1. CrRh [Pmma], under +5.4% shear between [010] and [001]: OFR2 density of states within about 0.2 eV of the Fermi level 1.036 states/eV per atom, mean Fermi velocity 3.381 10⁵ m/s, energy relative to the unstrained cell 12.93 meV/atom, shear stress 6.018 GPa
2. CCr₂In [P6₃/mmc], constrained to the V₂InC lattice: GGA-PBEsol density of states within about 0.2 eV of the Fermi level 1.018 states/eV per atom, spin polarisation near the Fermi level 12.44 %, largest spin moment on one atom 0.774 μB
3. AgCo₇ [P-6m2]: r²SCAN density of states within about 0.2 eV of the Fermi level 0.808 states/eV per atom, spin polarisation near the Fermi level -69.80 %, largest spin moment on one atom 1.881 μB
4. HfPtTe₄ [P2/m]: SCAN density of states within about 0.2 eV of the Fermi level 0.275 states/eV per atom
5. anti-CdI2-type dititanium oxide [P-3m1], +0.5% uniaxial deformation along [0001]: r²SCAN density of states within about 0.2 eV of the Fermi level 0.329 states/eV per atom, mean Fermi velocity 4.192 10⁵ m/s, energy relative to the unstrained cell 0.293 meV/atom, uniaxial stress, positive in tension 1.580 GPa
6. Pt₂Se₃Te₃Zr [P3m1]: LDA density of states within about 0.2 eV of the Fermi level 0.272 states/eV per atom
7. Ga₂MgPd₅ [I4/mmm]: GGA-PBEsol density of states within about 0.2 eV of the Fermi level 0.346 states/eV per atom, shear modulus (Hill average) 53.95 GPa, Young's modulus (Hill average) 145.0 GPa, elastic constant C11 216.8 GPa, elastic constant C12 110.8 GPa, elastic constant C13 137.6 GPa
8. Al₃Co₂Ta [P4/mmm]: SCAN density of states within about 0.2 eV of the Fermi level 0.450 states/eV per atom